Task: estimate the r²SCAN result for vacancy-compensated Gd-doped Pca2₁ Hf₀.₅Zr₀.₅O₂, Gd on 12.5% of cation sites and vacancies on 3.12% of O sites (-2% biaxial strain relative to the polar phase's (111) plane, lowest-energy orientation for this phase, one Hf₁₄Zr₁₄Gd₄O₆₂ SQS cell) (remark: not checked against measurements).
Answer: shortest edge of the pseudocubic cell 5.087 Å, middle edge of the pseudocubic cell 5.125 Å and longest edge of the pseudocubic cell 5.237 Å

Task: estimate the PBEsol result for cation-anion co-doped m-ZrO₂ (P21/c), Sc on 6.25% of cation sites, H on 3.12% of anion sites (fully relaxed Zr₃₀Sc₂O₆₂H₂ supercell, one special quasi-random structure) (remark: not checked against measurements).
Answer: shortest edge of the pseudocubic cell 5.131 Å, middle edge of the pseudocubic cell 5.193 Å and longest edge of the pseudocubic cell 5.296 Å

Q: What does HSE06 give for monoclinic P21/c ZrO₂ with 3.12% anion-site C doping and 3.12% of O sites vacant for charge compensation (σ = 0, Zr₃₂C₂O₆₀ supercell) (remark: not checked against measurements)?
A: The shortest edge of the pseudocubic cell is 5.167 Å, the middle edge of the pseudocubic cell is 5.202 Å and the longest edge of the pseudocubic cell is 5.338 Å.

Q: What does LDA give for monoclinic P21/c HfO₂ co-doped with Mg (3.12%) and W (3.12%) on the cation sublattice (fully relaxed Hf₃₀MgWO₆₄ supercell, one special quasi-random structure) (remark: not checked against measurements)?
A: The shortest edge of the pseudocubic cell is 5.041 Å, the middle edge of the pseudocubic cell is 5.130 Å and the longest edge of the pseudocubic cell is 5.207 Å.

Q: What does PBEsol give for monoclinic P21/c Hf₀.₅Zr₀.₅O₂ co-doped with Ba (3.12%) and W (3.12%) on the cation sublattice (fully relaxed Hf₁₅Zr₁₅BaWO₆₄ supercell, one special quasi-random structure) (remark: not checked against measurements)?
A: The shortest edge of the pseudocubic cell is 5.133 Å, the middle edge of the pseudocubic cell is 5.216 Å and the longest edge of the pseudocubic cell is 5.274 Å.

Q: What does LDA give for vacancy-compensated Be-doped Pca2₁ ZrO₂, Be on 3.12% of cation sites and vacancies on 1.56% of O sites (+2% biaxial strain relative to the polar phase's (001) plane, lowest-energy orientation for this phase, one Zr₃₁BeO₆₃ SQS cell) (remark: not checked against measurements)?
A: The shortest edge of the pseudocubic cell is 4.957 Å, the middle edge of the pseudocubic cell is 5.135 Å and the longest edge of the pseudocubic cell is 5.312 Å.

Task: estimate the r2SCAN+rVV10 result for antipolar orthorhombic (Pbca) HfO2 with La on 12.5% of the cation sites and compensating vacancies on 3.12% of the O sites (clamped to the polar phase's (001) plane at +2% biaxial strain, in its own lowest orientation, one quasi-random Hf28La4O62 cell) (remark: not checked against measurements).
Answer: shortest edge of the pseudocubic cell 4.994 Å, middle edge of the pseudocubic cell 5.196 Å and longest edge of the pseudocubic cell 5.374 Å

Task: estimate the r²SCAN result for (Al, V):ZrO₂, antipolar orthorhombic Pbca, Al/(all cations) = 3.12%, V/(all cations) = 3.12% (fully relaxed Zr₃₀AlVO₆₄ supercell, one special quasi-random structure) (remark: not checked against measurements).
Answer: shortest edge of the pseudocubic cell 5.027 Å, middle edge of the pseudocubic cell 5.081 Å and longest edge of the pseudocubic cell 5.241 Å

Q: What does r²SCAN give for vacancy-compensated Mg-doped Pca2₁ Hf₀.₅Zr₀.₅O₂, Mg on 6.25% of cation sites and vacancies on 3.12% of O sites (0% biaxial strain relative to the polar phase's (001) plane, lowest-energy orientation for this phase, one Hf₁₅Zr₁₅Mg₂O₆₂ SQS cell) (remark: not checked against measurements)?
A: The shortest edge of the pseudocubic cell is 5.056 Å, the middle edge of the pseudocubic cell is 5.091 Å and the longest edge of the pseudocubic cell is 5.236 Å.

Q: What does r2SCAN+rVV10 give for Pbca HfO₂ with 6.25% Sr on the cation sublattice, charge-compensating vacancies on 3.12% of O sites and plane-by-plane dopant filling of adjacent cation planes perpendicular to the polar phase's c axis (σ = 0, Hf₃₀Sr₂O₆₂ supercell) (remark: not checked against measurements)?
A: The shortest edge of the pseudocubic cell is 5.012 Å, the middle edge of the pseudocubic cell is 5.099 Å and the longest edge of the pseudocubic cell is 5.237 Å.

Q: What does r2SCAN+rVV10 give for polar o-phase (Pca21) ZrO₂ containing uncompensated O vacancies at a site concentration of 1.56% (pseudomorphic to the polar phase's (001) plane biaxially strained by +2%, adopting its own minimum-energy orientation, Zr₃₂O₆₃ cell) (remark: not checked against measurements)?
A: The shortest edge of the pseudocubic cell is 4.997 Å, the middle edge of the pseudocubic cell is 5.163 Å and the longest edge of the pseudocubic cell is 5.375 Å.

Q: What does PBEsol give for ZrO₂:Ti (Pca2₁, Ti on 12.5% of cation sites) (+2% biaxial strain relative to the polar phase's (001) plane, lowest-energy orientation for this phase, one Zr₂₈Ti₄O₆₄ SQS cell) (remark: not checked against measurements)?
A: The shortest edge of the pseudocubic cell is 4.968 Å, the middle edge of the pseudocubic cell is 5.107 Å and the longest edge of the pseudocubic cell is 5.346 Å.